Ca2PO3N [Pnma]; DFT-r2SCAN (remark: has imaginary modes); optical dielectric constant 3.39; refractive index (RI) 1.84; double refraction 0.047; reflectivity below the band gap 0.088; electronic part of the polarisability (αel) 9.14 Å³ per formula unit; maximum polar-mode LO frequency ωLO 1166 cm^-1
AsP3Sn2Zn2 [C2, #5]; DFT-r2SCAN; avg. on-site spring constant k of Zn 105 N/m; avg. on-site spring constant k of Sn 183 N/m; avg. on-site spring constant k of As 163 N/m; avg. on-site spring constant k of P 169 N/m